DFT results

r2SCAN run on AlIr7 in Fm-3m finished: shortest Ir–Al bond length = 2.71 angstrom, first-neighbor distance r(Ir–Ir) = 2.71 angstrom
r2SCAN run on PdY4Te in Pnma finished: shortest Y–Pd bond length = 2.88 angstrom, shortest Y–Te bond length = 3.19 angstrom
r2SCAN run on Nb3Y2Ge4 in Pnma finished: first-neighbor distance r(Ge–Ge) = 2.61 angstrom, shortest Nb–Ge bond length = 2.63 angstrom, shortest Y–Ge bond length = 2.86 angstrom
r2SCAN run on Am3GaNiS7 in P6_3 finished: shortest Ga–S bond length = 2.26 angstrom, shortest Ni–S bond length = 2.41 angstrom, shortest Am–S bond length = 2.79 angstrom
r2SCAN run on V4TiSi3 in I4/mcm finished: first-neighbor distance r(Si–Si) = 2.35 angstrom, first-neighbor distance r(Ti–Ti) = 2.35 angstrom, shortest V–Si bond length = 2.50 angstrom
r2SCAN run on NiK2IO6 in C2/m finished: shortest I–O bond length = 1.86 angstrom, shortest Ni–O bond length = 1.90 angstrom, shortest K–O bond length = 2.78 angstrom
r2SCAN run on Sn2ZnCdCs4 in C2/m finished: shortest Zn–Sn bond length = 2.60 angstrom, shortest Cd–Sn bond length = 2.75 angstrom, shortest Cs–Cd bond length = 3.97 angstrom
r2SCAN run on SnNi3La4 in Pmm2 finished: first-neighbor distance r(Ni–Ni) = 2.43 angstrom, shortest Ni–Sn bond length = 2.63 angstrom, shortest La–Ni bond length = 2.64 angstrom
r2SCAN run on ZnCuTl2F6 in I4/mmm finished: shortest Cu–F bond length = 1.92 angstrom, shortest Zn–F bond length = 1.95 angstrom, shortest Tl–F bond length = 2.86 angstrom
r2SCAN+rVV10 run on C3H5NS2 in P-1 finished: shortest H–N bond length = 1.03 angstrom, shortest C–H bond length = 1.09 angstrom, shortest C–N bond length = 1.32 angstrom, shortest C–S bond length = 1.68 angstrom
r2SCAN+rVV10 run on Ag2SbTe2Se in Cmc2_1 finished: shortest Sb–Se bond length = 2.56 angstrom, shortest Ag–Se bond length = 2.59 angstrom, shortest Ag–Te bond length = 2.74 angstrom
r2SCAN+U run on LiPuBr5 in C2/c finished: shortest Li–Br bond length = 2.52 angstrom, shortest Pu–Br bond length = 2.73 angstrom